First-principles data

La2MnAgAs2O2 (P-4m2, No. 115), at 300 K
functional: DFT (r2SCAN)
third-order force as a percentage of the second-order force for classical thermal displacements: 18
% of heat-carrying phonon scattering from 4ph processes: 9
off-diagonal contribution to lattice thermal conductivity in percent: 3

Sm4N2S3 (C2/m, No. 12)
functional: DFT (r2SCAN)
remark: 4f levels left out
computed E_gap: 1.56 eV

MnSiN2 (Pna21, No. 33), at 300 K
functional: DFT (r2SCAN)
phononic part of the thermal conductivity: 43 W m⁻¹ K⁻¹
lattice thermal conductivity without isotope scattering: 43 W m⁻¹ K⁻¹
phonon thermal conductivity for a grain size of 100 nm: 11 W m⁻¹ K⁻¹
lattice contribution to the thermal diffusivity: 17 mm²/s
isochoric heat capacity per unit volume: 2.50 MJ/(m³ K)
heat-capacity-weighted anharmonic linewidth-to-frequency ratio in percent: 0.64

CuScZrS4 (Imma, No. 74), at 300 K
functional: DFT (r2SCAN)
intragranular κ_lat along the a axis (grain size 100 nm): 2.9 W m⁻¹ K⁻¹
grain-interior phonon thermal conductivity parallel to b at 100 nm grain size: 2.7 W m⁻¹ K⁻¹
c-axis κph within one 100 nm crystallite: 2.4 W m⁻¹ K⁻¹